Simulation summary

Crystal; Symmetry; Case; Functional; Remark; Theoretical smallest valence-to-conduction band gap at the same k-point [eV]
LaSeCl; Pmmn; on the lattice of YSeCl; DD-r2SCANH; -; 3.206
Cs2AuI3Br2; P-1; -; LC-ωPBE; -; 4.390
CsTaAs2O8; C2/m; -; GLLB-SC; -; 5.902
InAlB2P4; P3m1; -; r2SCAN+D3(BJ); doubtful: the gap is so narrow that the bands may be crossed or inverted; 0.200
CdMg3Se4; I-42m; -; hybrid DFT (HSE06); -; 3.036
C18H8N4O2; C2/m; uniaxial [100] strain of -1%; DD-PBE0; -; 3.667
CsTl2NbS4; I-42m; -; hybrid DFT (HSE06); -; 3.438
HfSn3S6Se2; P3m1; (10-10) plane strained biaxially by +3%, remaining dimensions unchanged; r2SCAN+rVV10; -; 1.272